Calculated properties

[r²SCAN] tetragonal LaAg2O4 in I41/a, biaxially strained by -1.5% in the (001) plane: strain energy per atom = 3.812 meV per atom, average in-plane normal stress (+ tensile, − compressive) = -2.760 GPa
[GGA-PBEsol] monoclinic Na3TaF8 in C2/c, +2% biaxial strain parallel to (100), zero out-of-plane strain: strain energy per atom = 2.033 meV per atom, average in-plane normal stress (+ tensile, − compressive) = 1.743 GPa
[r²SCAN] tetragonal Ru2Al3 in I4/mmm, under uniaxial strain of -0.75% in the [100] direction: strain energy per atom = 0.744 meV per atom, longitudinal stress in uniaxial tension (+) or compression (−) = -2.269 GPa
[r²SCAN] tetragonal PtZn8 in I4/mmm, biaxially strained by +2% in the (001) plane (remark: doubtful): strain energy per atom = 3.648 meV per atom
[PET-OMAD-S (machine-learned potential)] monoclinic Sc3AlN4 in P2/m, biaxially strained by -0.75% in the (100) plane: strain energy per atom = 1.847 meV per atom, average in-plane normal stress (+ tensile, − compressive) = -3.722 GPa
[r²SCAN] Ta2CoIrGe2 in Pmc21, +2.4% biaxial strain in the (100) plane, other dimensions held: strain energy per atom = 26.71 meV per atom, average in-plane normal stress (+ tensile, − compressive) = 11.66 GPa
[SevenNet-l3i5+D3(BJ) (machine-learned potential)] monoclinic BiSeI in P21/m, biaxially strained by +1% in the (100) plane: strain energy per atom = 0.569 meV per atom, average in-plane normal stress (+ tensile, − compressive) = 0.263 GPa
[MACE-MPA-0+D3(BJ) (machine-learned potential)] rhombohedral Hg3Zn2S5 in R3m, biaxially strained by +1% in the (11-20) plane: strain energy per atom = 1.419 meV per atom, average in-plane normal stress (+ tensile, − compressive) = 0.977 GPa